Computed values

Within r2SCAN-D4/SMD//B3LYP-D4, the aqueous Cd(OH)(H2O)2-SeH + OH⁻ reaction (Cd–Se cleavage, CdSe cluster model) (3 extra explicit H2O, [etchant] = 1 M, hydrolysis pathway) (remark: this method missed its lab check; the metal has fewer neighbors than in many solids, so may react far more easily than its film; the metal may hold too few waters; ωB97M-V's barriers on metals are below measured ones) is found to have a Δ‡G at 25 °C (greatest increase from the reactants or any preceding local minimum) of 61.6 kJ/mol and a log10 k (Eyring, per bond, k in s⁻¹, 25 °C, 1 M etchant) of 2.0.

Within r2SCAN-D4/SMD//B3LYP-D4, the aqueous oxidation of the Si-Si bond of SiH(SiH3)2-SiH3 (a cluster model of silicon) by HO2⁻ (4 further explicit waters, etchant at 1 mol/L, multistep oxidation) (remark: this method missed its lab check) is found to have a Δ‡G at 25 °C (greatest increase from the reactants or any preceding local minimum) of 35.3 kJ/mol and a log10 k (Eyring, per bond, k in s⁻¹, 25 °C, 1 M etchant) of 6.6.

Ga–P bond oxidation in Ga(OH)2(H2O)-PH2 (GaP cluster model) by aqueous H2O2 (stepwise oxidation, etchant concentration 1 mol/L, no extra explicit H2O) was studied in LC-ωPBE-D3(BJ)/SMD//B3LYP-D4 (remark: this method missed its lab check; B3LYP-D4 and ωB97M-V disagree, so the saddle may be misplaced; the metal has fewer neighbors than in many solids, so may react far more easily than its film; the metal may hold too few waters; ωB97M-V's barriers on metals are below measured ones), where its Δ‡G at 25 °C (greatest increase from the reactants or any preceding local minimum) equals 117.0 kJ/mol and its log10 k (Eyring, per bond, k in s⁻¹, 25 °C, 1 M etchant) equals -7.7.

Within ωB97M-V/C-PCM//B3LYP-D4, Si-O scission by HF with H3PO4 (aqueous, SiO2 modeled as the cluster Si(OSiH3)3-OSiH3) (3 additional explicit water molecules, 1 M preassociated etchant, associative pathway) (remark: this method missed its lab check) is found to have a Δ‡G at 25 °C (greatest increase from the reactants or any preceding local minimum) of 83.2 kJ/mol and a per-bond log10 TST rate (rate in s⁻¹) for 1 M preassociated etchant at T = 25 °C of -1.8.

Within r2SCAN-D4/SMD//B3LYP-D4, H3PO4-mediated Ge–O cleavage of Ge(OH)3-OSiH3 in water (cluster model for the oxide of SiGe) (4 additional explicit water molecules, 1 M etchant, associative mechanism) (remark: this method missed its lab check) is found to have a Δ‡G at 25 °C (greatest increase from the reactants or any preceding local minimum) of 38.9 kJ/mol and a log10 k (Eyring, per bond, k in s⁻¹, 25 °C, 1 M etchant) of 6.0.

the aqueous cleavage of the Si-O bond of SiF3-OAl(OH)3⁻ (a cluster model of a silicate of Al) by water (helped by H3PO4) (3 additional explicit water molecules, 1 M etchant, associative mechanism) was studied in PBE0-D3(BJ)/SMD//B3LYP-D4 (remark: this method missed its lab check; the vibrations don't confirm a saddle; the metal has fewer neighbors than in many solids, so may react far more easily than its film; the metal may hold too few waters; forms with a further bridge, which can be much lower, were left out), where its Δ‡G at 25 °C (greatest increase from the reactants or any preceding local minimum) equals 53.9 kJ/mol and its log10 k (Eyring, per bond, k in s⁻¹, 25 °C, 1 M etchant) equals 3.4.

Within LC-ωPBE-D3(BJ)/SMD//B3LYP-D4, aqueous Si–Si hydrolysis of the silicon model cluster SiH(SiH3)2–SiH3 (+6 explicit H2O, pure H2O, associative) (remark: this method missed its lab check) is found to have a Δ‡G at 25 °C (greatest increase from the reactants or any preceding local minimum) of 149.5 kJ/mol and a log10(k_Eyring/s⁻¹) per bond at 25 °C in pure water of -13.4.

aqueous-phase rupture of the Si–Ge linkage in SiH(OH)2-GeH3, a cluster mimicking SiGe, by OH⁻ in the presence of N(CH3)4⁺ (3 additional explicit water molecules, 1 M preassociated etchant, associative pathway) was studied in PBE0-D3(BJ)/SMD//B3LYP-D4 (remark: this method missed its lab check; ωB97M-V's barriers for Ge and SiGe are far above those from measured etch rates), where its Δ‡G at 25 °C (greatest increase from the reactants or any preceding local minimum) equals 48.9 kJ/mol and its per-bond log10 TST rate (rate in s⁻¹) for 1 M preassociated etchant at T = 25 °C equals 4.2.

Within ωB97M-V/C-PCM//B3LYP-D4, Hf–O bond cleavage in Hf(OH)3-OHf(OH)3 (a cluster model of HfO2) by H3PO4 in aqueous solution (no explicit water beyond the model, etchant concentration 1 mol·L⁻¹, initial binding of the new group at the metal) (remark: this method missed its lab check; the metal has fewer neighbors than in many solids, so may react far more easily than its film; the metal may hold too few waters; ωB97M-V's barriers on metals are below measured ones; forms with a further bridge, which can be much lower, were left out) is found to have a Gibbs free energy of activation ΔG‡ at 25 °C for the greatest climb from the reactants or any previously reached minimum (whether or not on the path) of 82.9 kJ/mol and a log10 k (Eyring, per bond, k in s⁻¹, 25 °C, 1 M etchant) of -1.7.

the splitting of the silicon–oxygen bond in SiF3-OH by the joint action of H3PO4 and the H3O⁺ cation in water (3 additional explicit water molecules, 1 M preassociated etchant, associative pathway) was studied in r2SCAN-D4/SMD//B3LYP-D4 (remark: this method missed its lab check), where its Δ‡G at 25 °C (greatest increase from the reactants or any preceding local minimum) equals 52.6 kJ/mol and its per-bond log10 TST rate (rate in s⁻¹) for 1 M preassociated etchant at T = 25 °C equals 3.6.

Within PBE0-D3(BJ)/SMD//B3LYP-D4, the oxidation of the Ge-Ge bond in the Ge(GeH3)3-GeH3 cluster (a model for germanium) by H2O2 in the presence of HF in aqueous medium (concerted oxidation pathway, 3 extra explicit waters, 1 mol L⁻¹ pre-associated etchant) (remark: this method missed its lab check; B3LYP-D4 and ωB97M-V disagree, so the saddle may be misplaced; ωB97M-V's barriers for Ge and SiGe are far above those from measured etch rates) is found to have a Δ‡G at 25 °C (greatest increase from the reactants or any preceding local minimum) of 141.7 kJ/mol and a per-bond log10 TST rate (rate in s⁻¹) for 1 M preassociated etchant at T = 25 °C of -12.0.

Within LC-ωPBE-D3(BJ)/SMD//B3LYP-D4, Si–O bond cleavage in Si(OH)F2-OSiH3 (a cluster model of SiO2) by HF in aqueous solution (6 additional explicit water molecules, 1 M etchant, associative mechanism) (remark: this method missed its lab check) is found to have a Δ‡G at 25 °C (greatest increase from the reactants or any preceding local minimum) of 46.6 kJ/mol and a log10 k (Eyring, per bond, k in s⁻¹, 25 °C, 1 M etchant) of 4.6.

Within ωB97M-V/SMD//B3LYP-D4, aqueous Si-O scission with the H3PO4/H3O⁺ pair as the etchant (Si(OSiH3)2(OH)-OH cluster for SiO2) (3 additional explicit water molecules, 1 M preassociated etchant, alternative associative pathway, not the lowest path found) (remark: this method missed its lab check) is found to have a Δ‡G at 25 °C (greatest increase from the reactants or any preceding local minimum) of 70.2 kJ/mol.

the aqueous Si(OSiH3)F2-OSiH3 + HF2⁻ reaction (Si–O cleavage, SiO2 cluster model) (6 additional explicit water molecules, 1 M etchant, associative mechanism) was studied in LC-ωPBE-D3(BJ)/SMD//B3LYP-D4 (remark: this method missed its lab check), where its Δ‡G at 25 °C (greatest increase from the reactants or any preceding local minimum) equals 37.2 kJ/mol and its log10 k (Eyring, per bond, k in s⁻¹, 25 °C, 1 M etchant) equals 6.3.

Within ωB97M-V/C-PCM//B3LYP-D4, Si–O bond cleavage in Si(OSiH3)(OH)2-OSiH3 (a cluster model of SiO2) by H3PO4 in aqueous solution (1 supplementary explicit water, [etchant] 1 mol/L, associative route offered as an alternative to the lowest one found) (remark: this method missed its lab check; a structure keeps a stray imaginary mode) is found to have a Δ‡G at 25 °C (greatest increase from the reactants or any preceding local minimum) of 88.2 kJ/mol.

the aqueous cleavage of the Si-Ge bond of Si(OH)-Ge at a corner of a ten-atom cage cut from silicon and capped with H, as on a (111) face, with Si elsewhere (a cluster model of SiGe) by OH⁻ (3 further explicit waters, etchant at 1 mol/L, direct path with no adduct) was studied in LC-ωPBE-D3(BJ)/SMD//B3LYP-D4 (remark: this method missed its lab check; ωB97M-V's barriers for Ge and SiGe are far above those from measured etch rates), where its Δ‡G at 25 °C (greatest increase from the reactants or any preceding local minimum) equals 65.2 kJ/mol and its log10 k (Eyring, per bond, k in s⁻¹, 25 °C, 1 M etchant) equals 1.4.

Within ωB97M-V/SMD//B3LYP-D4, the Si(OH)3-C6H5 cluster (modelling a low-k film, as deposited or after a plasma) undergoing Si-C bond cleavage by OH⁻ in water (3 additional explicit water molecules, 1 M etchant, associative mechanism) (remark: this method missed its lab check; B3LYP-D4 and ωB97M-V disagree, so the saddle may be misplaced) is found to have a Δ‡G at 25 °C (greatest increase from the reactants or any preceding local minimum) of 115.6 kJ/mol, a log10 k (Eyring, per bond, k in s⁻¹, 25 °C, 1 M etchant) of -7.5 and a log10 k_Eyring (second order, per bond, k in L mol⁻¹ s⁻¹, dilute limit, 25 °C) of -5.1.

the aqueous cleavage of the Ge-O bond of Ge(OH)F2-OSiH3 (a cluster model of SiGe's oxide) by water (3 further explicit waters, in pure water, an alternative to the lowest path found, associative path) was studied in ωB97M-V/C-PCM//B3LYP-D4 (remark: this method missed its lab check; rough, as a constrained structure stands in for a saddle), where its Δ‡G at 25 °C (greatest increase from the reactants or any preceding local minimum) equals 24.5 kJ/mol.

Within ωB97M-V/C-PCM//B3LYP-D4, the aqueous cleavage of the Hf-O bond of Hf(OSiH3)2(OH)-OSiH3 (a cluster model of a silicate of Hf) by water (3 extra explicit H2O, pure water, hydrolysis reaction) (remark: this method missed its lab check; the metal has fewer neighbors than in many solids, so may react far more easily than its film; the metal may hold too few waters; ωB97M-V's barriers on metals are below measured ones; forms with a further bridge, which can be much lower, were left out) is found to have a Δ‡G at 25 °C (greatest increase from the reactants or any preceding local minimum) of 75.3 kJ/mol and a log10(k_Eyring/s⁻¹) per bond at 25 °C in pure water of -0.4.

Within PBE0-D3(BJ)/SMD//B3LYP-D4, OH⁻-mediated Ge–O cleavage of Ge(OH)F2-OSiH3, a cluster model of oxidized SiGe, in aqueous solution (microsolvated by 3 extra waters, 1 mol/L etchant, associative route, not the most favorable path found) (remark: this method missed its lab check) is found to have a Δ‡G at 25 °C (greatest increase from the reactants or any preceding local minimum) of 54.2 kJ/mol.

Within LC-ωPBE-D3(BJ)/SMD//B3LYP-D4, Si-H bond scission in Si(SiH3)(OH)2-H by HF plus H3O⁺ in aqueous solution (model of silicon) (3 additional explicit water molecules, 1 M preassociated etchant, associative pathway) (remark: this method missed its lab check) is found to have a Δ‡G at 25 °C (greatest increase from the reactants or any preceding local minimum) of 73.0 kJ/mol and a per-bond log10 TST rate (rate in s⁻¹) for 1 M preassociated etchant at T = 25 °C of 0.0.

Within ωB97M-V/C-PCM//B3LYP-D4, the aqueous cleavage of the Si-N bond of Si(OH)F2-NHSiH3 (a cluster model of silicon nitride) by H3PO4 with H3O⁺ (3 further explicit waters, etchant at 1 mol/L, its parts already together, associative path) (remark: this method missed its lab check; ωB97M-V's Si-N barriers are far below those from measured etch rates) is found to have a Δ‡G at 25 °C (greatest increase from the reactants or any preceding local minimum) of 65.4 kJ/mol and a per-bond log10 TST rate (rate in s⁻¹) for 1 M preassociated etchant at T = 25 °C of 1.3.

Within PBE0-D3(BJ)/SMD//B3LYP-D4, neutral hydrolysis of the Si–O bond in the Ga silicate model cluster SiF3-OGa(OH)2(H2O) in water (+3 explicit H2O, pure H2O, associative) (remark: this method missed its lab check; the metal has fewer neighbors than in many solids, so may react far more easily than its film; the metal may hold too few waters; forms with a further bridge, which can be much lower, were left out) is found to have a Δ‡G at 25 °C (greatest increase from the reactants or any preceding local minimum) of 42.1 kJ/mol and a log10(k_Eyring/s⁻¹) per bond at 25 °C in pure water of 5.4.

Within LC-ωPBE-D3(BJ)/SMD//B3LYP-D4, the aqueous Si(CH3)2(NH2)-NHSiH3 + H2PO4⁻ reaction (Si–N cleavage, SiCN cluster model) (3 additional explicit water molecules, 1 M etchant, associative mechanism) (remark: this method missed its lab check; ωB97M-V's Si-N barriers are far below those from measured etch rates) is found to have a Δ‡G at 25 °C (greatest increase from the reactants or any preceding local minimum) of 38.9 kJ/mol and a log10 k (Eyring, per bond, k in s⁻¹, 25 °C, 1 M etchant) of 6.0.